Computed values

In5P4Sb (I-4m2, no. 119)
functional: MACE-MPA-0 (machine-learned potential)
energy of formation: -0.2 eV per atom

Sn3Ge4 (C2/m, no. 12)
functional: PET-MAD-S 1.6 (machine-learned potential)
energy of formation: 0.0 eV per atom

V3SnGe5 (C2)
functional: PET-OMat-S (machine-learned potential)
energy of formation: -0.1 eV per atom

VIr3In2 (P4/mmm, no. 123)
functional: SevenNet-0 (machine-learned potential)
energy of formation: -0.2 eV per atom

YZn2Ga2 (I4/mmm)
functional: vdW-DF3-opt2
remark: doubtful: it includes the strain energy of another functional's geometry
energy of formation: -0.4 eV per atom

La3CoAl3Sn2 (P-62m)
functional: DFT (r2SCAN)
energy of formation: -0.6 eV per atom

Fr4HgAsP (P2_1/m, no. 11)
functional: r²SCAN+D4+SOC
remark: doubtful: it includes the strain energy of another functional's geometry
energy of formation: -0.5 eV per atom

Hf4CuZn3 (P4/mmm)
functional: DFT (r2SCAN)
energy of formation: -0.2 eV per atom